Within SevenNet-0+D3(BJ) (machine-learned potential), rhombohedral ordered Sc0.5In0.5N (R-3m) is found to have a cell volume per atom of 11.8 Å³ per atom.
Within DFT-LDA, Bi2Pd (I4/mmm) (-3.6% uniaxial strain along [110], other dimensions held) is found to have a density of states within about 0.2 eV of the Fermi energy of 0.382 states/eV per atom, a mean Fermi velocity ⟨vF⟩ of 9.560 10⁵ m/s, a strain-induced change in total energy of 11.41 meV/atom and a tension-positive uniaxial stress of -4.309 GPa.
Within PBE+D3(BJ), monoclinic In2Ga2N3Sb (Pm) (remark: doubtful: it includes the strain energy of another functional's geometry) is found to have an enthalpy of formation of 0.02 eV per atom.
Within rSCAN, hexagonal CaMg9Co2 (P6/mmm) is found to have a density of states within about 0.4 eV of the Fermi energy of 0.670 states/eV per atom.
trigonal NbMoS3Se (P3m1) was studied in DFT-LDA, where its density of states within about 0.2 eV of the Fermi energy equals 0.465 states/eV per atom.
hexagonal Cd3B2Si3C2 (P-6m2) was studied in PET-MAD-S 1.6 (machine-learned potential), where its enthalpy of formation equals 0.76 eV per atom.
Within DFT (PBEsol), L11 PtCu (R-3m) is found to have a density of states within about 0.2 eV of the Fermi energy of 0.419 states/eV per atom, a mean Fermi velocity ⟨vF⟩ of 7.490 10⁵ m/s, an unscreened plasma energy averaged over polarisation directions of 7.080 eV, a ħω_p,ab of 7.944 eV, an ωp ∥ c of 4.917 eV and a bulk resistivity × MFP, directional mean of 7.991 10⁻¹⁶ Ω m².
Within DFT (PBEsol), rhombohedral TiV3O6 (R3) is found to have a cell volume per atom of 9.7 Å³ per atom.
Within SevenNet-0 (machine-learned potential), wurtzite cadmium telluride (P63mc) (uniaxial strain ∥ [1-100]: -1%) is found to have a strain-induced change in total energy of 0.314 meV/atom and a tension-positive uniaxial stress of -0.271 GPa.
Within rev-vdW-DF2, hexagonal In2PBr (P-6m2) is found to have a theoretical lowest direct bandgap of 0.558 eV.
orthorhombic zinc metasilicate (ZnSiO3) (Imm2) (starting from the monoclinic Cm structure) was studied in DFT (PBEsol) (remark: without LO-TO splitting), where its highest Γ-point phonon frequency equals 877 1/cm.
An ultrathin sheet of lead selenide (PbSe) (in-plane εxx = εyy = +4.8%) was studied in optB88-vdW, where its electron affinity (EA) equals 3.56 eV.
trigonal PdPtSe2 (P-3m1) was studied in DFT (PBEsol), where its C33 equals 201.8 GPa, its C44 equals 5.27 GPa, its Hill-averaged Poisson ratio equals 0.465, its longitudinal sound speed in the polycrystalline material equals 3.782 km s⁻¹, its vt (polycrystal) equals 0.965 km s⁻¹ and its Debye temperature ΘD from the average sound velocity equals 124.8 K.
Within HSE06@PBE, orthorhombic ordered In0.75Al0.25P0.75As0.25 (Aem2) is found to have a theoretical electronic band gap of 1.64 eV.
GeSi2C2Sn (Imm2) was studied in PBE+SOC (remark: doubtful: it includes the strain energy of another functional's geometry), where its enthalpy of formation equals 0.22 eV per atom.
orthorhombic Zr2Ni2ZnGe (Amm2) (uniaxial strain ∥ [010]: +1%) was studied in MACE-MPA-0 (machine-learned potential), where its cell volume per atom equals 15.4 Å³ per atom.